Q: What does G0W0@ωB97X-D3(BJ)//ωB97X-D3(BJ) give for gaseous ZnEt2(SMe2) (name: (dimethyl sulfide)diethylzinc) (remark: not checked against measurements)?
A: The binding energy of occupied level 20, counted from the highest, with levels of like energy grouped is 19.3 eV, the binding energy of occupied level 21, counted from the highest, with levels of like energy grouped is 19.4 eV, the binding energy of occupied level 22, counted from the highest, with levels of like energy grouped is 20.1 eV, the binding energy of occupied level 23, counted from the highest, with levels of like energy grouped is 23.3 eV and the binding energy of occupied level 24, counted from the highest, with levels of like energy grouped is 25.5 eV.